First-principles data

compound, space group, experimental value, method, result
V8N, P42/mnm, -, r2SCAN, calculated density 6.28 g/cm^3; energy relative to competing phases -13 meV/atom; cohesive energy E_c 5.07 eV/atom; DOS at E_F 0.95 per eV per atom
triclinic LiCrMo2O8, P-1, -, r2SCAN+U, calculated density 4.03 g/cm^3; energy relative to competing phases 0 meV/atom
Cs15TlTa8I48, Cm, -, r2SCAN+rVV10, calculated density 5.37 g/cm^3; energy relative to competing phases 3 meV/atom; cohesive energy E_c 3.19 eV/atom
tetragonal Ni2PdSe2, I4/mmm, -, r2SCAN, calculated density 8.10 g/cm^3; energy relative to competing phases 19 meV/atom; cohesive energy E_c 3.98 eV/atom; DOS at E_F 0.57 per eV per atom
Nb, -, "density = 8.6 g/cm³ (bcc, 293 K), cohesive energy = 7.57 eV per atom", r2SCAN+rVV10, calculated density 8.64 g/cm^3; energy relative to competing phases 0 meV/atom; cohesive energy E_c 6.77 eV/atom; DOS at E_F 1.40 per eV per atom
chalcopyrite BeSiAs2, -, -, r2SCAN, calculated density 4.10 g/cm^3; energy relative to competing phases -118 meV/atom; cohesive energy E_c 3.85 eV/atom
tetragonal FeCo2, I4/mmm, -, r2SCAN, calculated density 8.55 g/cm^3; energy relative to competing phases 7 meV/atom; cohesive energy E_c 4.85 eV/atom; DOS at E_F 0.62 per eV per atom
Y6GaTe3S2, C2/m, -, r2SCAN+rVV10, calculated density 5.65 g/cm^3; energy relative to competing phases 13 meV/atom; cohesive energy E_c 5.28 eV/atom; DOS at E_F 0.39 per eV per atom